Compound	Case	Method	Remark	Vibrational frequency in the harmonic approximation [1/cm]	Harmonic frequency with H replaced by D [1/cm]
hydroxylated (101) face of α-cristobalite SiO2 with 4.9 OH nm⁻² present as single silanols	band of the Zr-O stretch of OH bonded to Zr (mixed with the motion of the slab's own bonds; one mode per cell) at the reacting site after the step Zr-O-H* + HfCl4 → Zr-O-HfCl3* + HCl (earlier: ZrCl4 binds at O-H and loses Cl as HCl, then H2O replaces the grafted group's Cl with OH, releasing HCl (three times)), 1.6 nm² cell	r2SCAN+rVV10	such values missed their lab check in r2SCAN+rVV10; the product may have lower forms; less sure, as it couples to atoms that were held	644	627